Computed values

We ran DFT-r2SCAN on TiMo15 (Cmmm) and found that its Mo–Mo nearest-neighbor distance is 2.71 Å and its distance between the nearest titanium and molybdenum atoms is 2.73 Å.
When CaBePF (P4/nmm) is calculated with DFT-HSE06, the computed min. direct gap is 2.04 eV and the computed band-gap energy (incl. SOC) is 2.02 eV.
When SrPtAu2In (Imm2) is calculated with DFT-r2SCAN, the C11 is 88.0 GPa, the C12 is 67.9 GPa, the C13 is 79.3 GPa, the C22 is 100 GPa, the C23 is 80.7 GPa and the C33 is 137 GPa.
When CsLaMgI6 (P312) is calculated with r2SCAN+rVV10, the cell volume per atom is 49 Å^3/atom.
We ran DFT-r2SCAN on Cu2ZnSiTe2S2 (C2) and found that its E(VB) − E(VB−1) is 0.01 eV.
When CaCu(CO3)2 (P-1) is calculated with DFT-r2SCAN, the C45 is 2.3 GPa, the C46 is -5.0 GPa and the C56 is -25.5 GPa.
We ran DFT-r2SCAN on Y2CoRuGa (Imm2) and found that its C44 is 21.6 GPa, its C55 is 48.2 GPa and its C66 is 31.8 GPa.
When ErPtAs (P63/mmc) is calculated with DFT-r2SCAN, the n(Er 5d) per atom summed over filled states is 2.1, the centre of gravity of the occupied Er 5d states with respect to the Fermi energy is -3.35 eV, the n(Pt 5d) per atom summed over filled states is 8.9, the centre of gravity of the occupied Pt 5d states with respect to the Fermi energy is -3.80 eV, the n(As 4s) per atom summed over filled states is 1.5 and the centre of gravity of the occupied As 4s states with respect to the Fermi energy is -12.07 eV.
We ran DFT-r2SCAN on CsY(CO3)2 (C2/c) and found that its mean net atomic charge of Cs from Bader analysis is 0.90 e, its mean net atomic charge of Y from Bader analysis is 2.36 e, its mean net atomic charge of C from Bader analysis is 2.35 e and its mean net atomic charge of O from Bader analysis is -1.33 e.
We ran DFT-r2SCAN on CaCoZn3 (Cmcm) and found that its magnitude of C_Q(Co) is 11.4 MHz and its highest-frequency Co NQR line is 2.22 MHz.
We ran DFT-r2SCAN on Y5Mg2Ni2 (Cmce) and found that its R(450 nm) is 53 %, its R(550 nm) is 58 %, its R(633 nm) is 58 % and its R(650 nm) is 58 %.
When CaYAuSi3 (Fmmm) is calculated with DFT-r2SCAN, the 400–700 nm absorption cross section per volume of a sphere in water in the small-particle limit is 13 μm²/μm³ and the 700–1350 nm absorption cross section per volume of a sphere in water in the small-particle limit is 6.0 μm²/μm³.